DFT results

Crystal; Space group; experiment; Theory; Bulk modulus [GPa]
Ta2Nb4SbS7; Pm; -; DFT (r2SCAN); 81
Na2NiIrO6; R3; -; r²SCAN+U; 94
wurtzite BrLi; P6_3mc; BrLi (rocksalt, Fm-3m): bulk modulus 23.8 GPa (293 K); r²SCAN+rVV10; 22
intermetallic Cu3In5Sn; P3m1; -; DFT (r2SCAN); 71
tantalum sulfide (Ta4S); P4/nmm; -; r²SCAN+D4; 98
rhenium osmium aluminum silicide (Re23OsAl24Si24); Amm2; -; DFT (r2SCAN); 224
cesium titanium oxide (CsTi3O6); Immm; -; r²SCAN+rVV10; 81
MoReB; Fmmm; -; DFT (r2SCAN); 354
cesium titanium tantalum sulfide (CsTi2TaS6); P-6c2; -; DFT (r2SCAN); 34
C3O2Ti5; R-3m; -; DFT (r2SCAN); 242
PrNiGe3; Cmmm; -; DFT (r2SCAN); 101
O8TeZr3; P2_1/c; -; DFT (r2SCAN); 85
titanium molybdenum nitride (Ti3MoN4); Cmmm; -; DFT (r2SCAN); 312
Y3Ni; C2/m; -; DFT (r2SCAN); 49
Cu3GeO11Ta3; R-3c; -; r²SCAN+U; 221
strontium bismuth oxide (Sr3Bi2O6); R-3; -; DFT (r2SCAN); 70